* single gas-phase pair of neutral Ni and In atoms, lowest-energy spin-unrestricted solution found: scalar-relativistic Hartree-Fock (remark: unlike r2SCAN's) net number of unpaired spins at a separation of 0.7 Å 3, net number of unpaired spins at a separation of 1.2 Å 3, net number of unpaired spins at a separation of 1.3 Å 3, net number of unpaired spins at a separation of 1.5 Å 3, net number of unpaired spins at a separation of 1.6 Å 3, net number of unpaired spins at a separation of 1.8 Å 3
* single gas-phase pair of neutral Ru and Cs atoms, lowest-energy spin-unrestricted solution found: scalar-relativistic CCSD(T) (remark: unlike r2SCAN's) net number of unpaired spins at a separation of 2.4 Å 1
* single gas-phase pair of neutral Li and Os atoms, lowest-energy spin-unrestricted solution found: scalar-relativistic r2SCAN net number of unpaired spins at a separation of 0.9 Å 1, net number of unpaired spins at a separation of 1 Å 1, net number of unpaired spins at a separation of 1.1 Å 1, net number of unpaired spins at a separation of 1.2 Å 1, net number of unpaired spins at a separation of 1.3 Å 3, net number of unpaired spins at a separation of 1.4 Å 3
* single gas-phase pair of neutral Cd and Te atoms, lowest-energy spin-unrestricted solution found: scalar-relativistic r2SCAN net number of unpaired spins at a separation of 0.35 Å 0.00, net number of unpaired spins at a separation of 0.4 Å 0.00, net number of unpaired spins at a separation of 0.45 Å 0.00, net number of unpaired spins at a separation of 0.5 Å 2, net number of unpaired spins at a separation of 0.6 Å 2, net number of unpaired spins at a separation of 0.7 Å 2
* single gas-phase pair of neutral Co and Sr atoms, lowest-energy spin-unrestricted solution found: scalar-relativistic MP2 (remark: unlike r2SCAN's) net number of unpaired spins at a separation of 2.2 Å 3
* single gas-phase pair of neutral B and Sc atoms, lowest-energy spin-unrestricted solution found: scalar-relativistic PBE0 (remark: unlike r2SCAN's) net number of unpaired spins at a separation of 0.2 Å 0.00
* an isolated pair of neutral Mg and W atoms, lowest electronic state found, spin-unrestricted: scalar-relativistic r2SCAN net number of unpaired spins at a separation of 0.25 Å 2, net number of unpaired spins at a separation of 0.3 Å 2, net number of unpaired spins at a separation of 0.35 Å 2, net number of unpaired spins at a separation of 0.4 Å 2, net number of unpaired spins at a separation of 0.45 Å 2, net number of unpaired spins at a separation of 0.5 Å 4
* single gas-phase pair of neutral Al and Ir atoms, lowest-energy spin-unrestricted solution found: scalar-relativistic CCSD(T) (remark: unlike r2SCAN's) net number of unpaired spins at a separation of 0.6 Å 0.00, net number of unpaired spins at a separation of 1.6 Å 0.00
* single gas-phase pair of neutral Ni and Kr atoms, lowest-energy spin-unrestricted solution found: scalar-relativistic r2SCAN (remark: spin-contaminated, so the true ground state's may differ) net number of unpaired spins at a separation of 2 Å 0.00
* an isolated pair of neutral Fe and Ag atoms, lowest electronic state found, spin-unrestricted: scalar-relativistic Hartree-Fock (remark: unlike r2SCAN's) net number of unpaired spins at a separation of 1.4 Å 5, net number of unpaired spins at a separation of 2 Å 5, net number of unpaired spins at a separation of 2.2 Å 5
* an isolated pair of neutral Si and Ag atoms, lowest electronic state found, spin-unrestricted: scalar-relativistic r2SCAN (remark: spin-contaminated, so the true ground state's may differ) net number of unpaired spins at a separation of 0.8 Å 1
* single gas-phase pair of neutral Cd and Hg atoms, lowest-energy spin-unrestricted solution found: scalar-relativistic r2SCAN net number of unpaired spins at a separation of 1.5 Å 2, net number of unpaired spins at a separation of 1.6 Å 0.00, net number of unpaired spins at a separation of 1.8 Å 0.00, net number of unpaired spins at a separation of 2 Å 0.00, net number of unpaired spins at a separation of 2.2 Å 0.00, net number of unpaired spins at a separation of 2.4 Å 0.00
* single gas-phase pair of neutral Ga and Ru atoms, lowest-energy spin-unrestricted solution found: scalar-relativistic r2SCAN net number of unpaired spins at a separation of 1.3 Å 1, net number of unpaired spins at a separation of 1.4 Å 1, net number of unpaired spins at a separation of 1.5 Å 1, net number of unpaired spins at a separation of 1.6 Å 1, net number of unpaired spins at a separation of 2.2 Å 3
* single gas-phase pair of neutral Mn and Sr atoms, lowest-energy spin-unrestricted solution found: scalar-relativistic r2SCAN net number of unpaired spins at a separation of 1.2 Å 1, net number of unpaired spins at a separation of 1.3 Å 1, net number of unpaired spins at a separation of 1.4 Å 1, net number of unpaired spins at a separation of 1.5 Å 1, net number of unpaired spins at a separation of 1.6 Å 3
* single gas-phase pair of neutral Ca and Ba atoms, lowest-energy spin-unrestricted solution found: scalar-relativistic MP2 (remark: less sure, as one determinant describes the pair poorly; unlike r2SCAN's) net number of unpaired spins at a separation of 3 Å 0.00, net number of unpaired spins at a separation of 3.25 Å 0.00
* single gas-phase pair of neutral H and Ne atoms, lowest-energy spin-unrestricted solution found: scalar-relativistic r2SCAN net number of unpaired spins at a separation of 0.25 Å 1, net number of unpaired spins at a separation of 0.3 Å 1, net number of unpaired spins at a separation of 0.35 Å 1, net number of unpaired spins at a separation of 0.4 Å 1, net number of unpaired spins at a separation of 0.45 Å 1, net number of unpaired spins at a separation of 0.5 Å 1
* single gas-phase pair of neutral Zn and Rh atoms, lowest-energy spin-unrestricted solution found: scalar-relativistic PBE0 (remark: unlike r2SCAN's) net number of unpaired spins at a separation of 0.35 Å 1, net number of unpaired spins at a separation of 0.45 Å 1
* single gas-phase pair of neutral Li and V atoms, lowest-energy spin-unrestricted solution found: scalar-relativistic PBE0 (remark: unlike r2SCAN's) net number of unpaired spins at a separation of 0.25 Å 0.00, net number of unpaired spins at a separation of 0.3 Å 0.00, net number of unpaired spins at a separation of 1.1 Å 0.00, net number of unpaired spins at a separation of 1.3 Å 4, net number of unpaired spins at a separation of 1.5 Å 4, net number of unpaired spins at a separation of 1.6 Å 4
* single gas-phase pair of neutral Ar and Tc atoms, lowest-energy spin-unrestricted solution found: scalar-relativistic r2SCAN net number of unpaired spins at a separation of 0.25 Å 3, net number of unpaired spins at a separation of 0.3 Å 5, net number of unpaired spins at a separation of 0.35 Å 3, net number of unpaired spins at a separation of 0.4 Å 3, net number of unpaired spins at a separation of 0.45 Å 1, net number of unpaired spins at a separation of 0.5 Å 1
* single gas-phase pair of neutral Na and Au atoms, lowest-energy spin-unrestricted solution found: scalar-relativistic r2SCAN net number of unpaired spins at a separation of 0.25 Å 0.00, net number of unpaired spins at a separation of 0.3 Å 2, net number of unpaired spins at a separation of 0.35 Å 2, net number of unpaired spins at a separation of 0.4 Å 2, net number of unpaired spins at a separation of 0.45 Å 2, net number of unpaired spins at a separation of 0.5 Å 2
* single gas-phase pair of neutral Br and Ta atoms, lowest-energy spin-unrestricted solution found: scalar-relativistic r2SCAN net number of unpaired spins at a separation of 0.8 Å 0.00, net number of unpaired spins at a separation of 0.9 Å 0.00, net number of unpaired spins at a separation of 1 Å 0.00, net number of unpaired spins at a separation of 1.1 Å 0.00, net number of unpaired spins at a separation of 1.2 Å 2, net number of unpaired spins at a separation of 2 Å 4
* an isolated pair of neutral Li and Mn atoms, lowest electronic state found, spin-unrestricted: scalar-relativistic Hartree-Fock (remark: unlike r2SCAN's) net number of unpaired spins at a separation of 0.45 Å 2, net number of unpaired spins at a separation of 0.5 Å 2, net number of unpaired spins at a separation of 0.6 Å 2, net number of unpaired spins at a separation of 0.7 Å 2, net number of unpaired spins at a separation of 0.8 Å 2, net number of unpaired spins at a separation of 0.9 Å 2
* single gas-phase pair of neutral Y and Hf atoms, lowest-energy spin-unrestricted solution found: scalar-relativistic ωB97M-V (remark: unlike r2SCAN's) net number of unpaired spins at a separation of 1.6 Å 1, net number of unpaired spins at a separation of 2.4 Å 1
* single gas-phase pair of neutral Ti and Cu atoms, lowest-energy spin-unrestricted solution found: scalar-relativistic r2SCAN net number of unpaired spins at a separation of 1.1 Å 3, net number of unpaired spins at a separation of 1.2 Å 3, net number of unpaired spins at a separation of 1.3 Å 3, net number of unpaired spins at a separation of 1.4 Å 3, net number of unpaired spins at a separation of 1.5 Å 3, net number of unpaired spins at a separation of 1.6 Å 3
* single gas-phase pair of neutral Rb and Tc atoms, lowest-energy spin-unrestricted solution found: scalar-relativistic LDA (remark: unlike r2SCAN's) net number of unpaired spins at a separation of 0.3 Å 2, net number of unpaired spins at a separation of 1.6 Å 2, net number of unpaired spins at a separation of 1.8 Å 2, net number of unpaired spins at a separation of 2.2 Å 2
* single gas-phase pair of neutral Cr and Ir atoms, lowest-energy spin-unrestricted solution found: scalar-relativistic MP2 (remark: unlike r2SCAN's) net number of unpaired spins at a separation of 0.5 Å 1, net number of unpaired spins at a separation of 1.5 Å 1, net number of unpaired spins at a separation of 1.6 Å 1, net number of unpaired spins at a separation of 1.8 Å 1
* single gas-phase pair of neutral Sn and Ta atoms, lowest-energy spin-unrestricted solution found: scalar-relativistic ωB97M-V (remark: unlike r2SCAN's) net number of unpaired spins at a separation of 0.4 Å 1, net number of unpaired spins at a separation of 1.6 Å 1
* single gas-phase pair of neutral Mn and Te atoms, lowest-energy spin-unrestricted solution found: scalar-relativistic ωB97M-V (remark: unlike r2SCAN's) net number of unpaired spins at a separation of 0.35 Å 3, net number of unpaired spins at a separation of 1 Å 1
* an isolated pair of neutral K and W atoms, lowest electronic state found, spin-unrestricted: scalar-relativistic Hartree-Fock (remark: unlike r2SCAN's) net number of unpaired spins at a separation of 1 Å 3, net number of unpaired spins at a separation of 1.1 Å 3, net number of unpaired spins at a separation of 1.4 Å 5, net number of unpaired spins at a separation of 1.5 Å 5, net number of unpaired spins at a separation of 1.6 Å 5
* single gas-phase pair of neutral Al and Br atoms, lowest-energy spin-unrestricted solution found: scalar-relativistic r2SCAN (remark: spin-contaminated, so the true ground state's may differ) net number of unpaired spins at a separation of 0.45 Å 0.00, net number of unpaired spins at a separation of 0.5 Å 0.00
* single gas-phase pair of neutral P and Ba atoms, lowest-energy spin-unrestricted solution found: scalar-relativistic r2SCAN net number of unpaired spins at a separation of 2.4 Å 1
* single gas-phase pair of neutral Si and Ar atoms, lowest-energy spin-unrestricted solution found: scalar-relativistic r2SCAN (remark: spin-contaminated, so the true ground state's may differ) net number of unpaired spins at a separation of 0.45 Å 0.00, net number of unpaired spins at a separation of 0.5 Å 0.00, net number of unpaired spins at a separation of 0.6 Å 0.00, net number of unpaired spins at a separation of 0.7 Å 0.00, net number of unpaired spins at a separation of 0.8 Å 0.00